DFT results

According to DD-RSH-CAM, Si replacing Sb (SiSb) in Al₈SbAs₇ [F-43m, no. 216] (alloy with an ordered atomic arrangement) (remark: this charge state isn't settled) has a d_min(Si–Al), q = +1 of 2.41 Å and a Si dopant offset from the lattice site at q = +1 of 0.08 Å.